At the LDA on r2SCAN+rVV10 geometries level, a free-standing (111) slab of monoclinic (P21/c) ZrO2 with 5 cation layers (3 NH3 adsorbed on each surface per 49 Å² cell) (remark: not checked against measurements) shows a surface energy (mean of both faces, relative to the crystal and free NH3 at 0 K) of 0.18 J/m², an energy relative to the bulk monoclinic (P21/c) phase and free NH3 at 0 K of 57.0 meV per cation and an energy change from the bare film (per NH3 taken up, negative if favorable) of -1.372 eV.
At the HSE06 on r2SCAN+rVV10 geometries level, a Pca2_1 Hf0.5Zr0.5O2 (010) slab in vacuum (2 cation layers) (polarization along c, alternating Hf and Zr planes, 2 O per 27 Å² cell on each surface replaced by 2 F each) (remark: not checked against measurements; it may have no barrier to the lower form; only metastable) shows a surface energy (mean of both faces, relative to the crystal and free HF and H2O at 0 K) of -0.89 J/m², an energy relative to the bulk monoclinic (P21/c) phase and free HF and H2O at 0 K of -673.2 meV per cation and a magnitude of the difference between its faces' vacuum levels of 0.00 eV.
At the r2SCAN on r2SCAN+rVV10 geometries level, a free-standing (-101) slab of monoclinic (P21/c) HfO2 with 8 cation layers (added O coverage of 3 per 35 Å² on each face, bound as peroxide) (remark: not checked against measurements) shows a surface energy (mean of both faces, relative to the crystal and free O2 at 0 K) of 2.30 J/m², an energy relative to the bulk monoclinic (P21/c) phase and free O2 at 0 K of 622.3 meV per cation, an energy change from the bare film (per O added as a peroxide, taking up O2, negative if favorable) of 0.493 eV and a magnitude of the difference between its faces' vacuum levels of 0.00 eV.